Simulation summary

HCOOH* → HCOO* + H* on acac-precovered Mo(321) (1.8 acac/nm²), 1.67 nm² cell, acac: acetylacetonate by harmonic transition-state theory on RPBE//rev-vdW-DF2 (remark: the layer has a lower arrangement that the search missed; any barrier to entering the layer is left out) -> log10(s_r) at 300 °C, with s_r the reactive sticking coefficient without blocking by the layer -2.6
the reaction Ru(dmbd)(CO)3* → Ru(CO)3* + dmbd* on Ru(0001) precovered with 3.8 CO per nm², 1.59 nm² cell, dmbd: 2,3-dimethylbutadiene by harmonic transition-state theory on RPBE//rev-vdW-DF2 (remark: the barrier may be far too high, as the top wasn't joined to the reactant; no saddle, as the path falls straight to the products; may be too fast, as any rise to the separated fragments isn't counted) -> log10(s_r) at 300 °C, with s_r the reactive sticking coefficient without blocking by the layer -12.5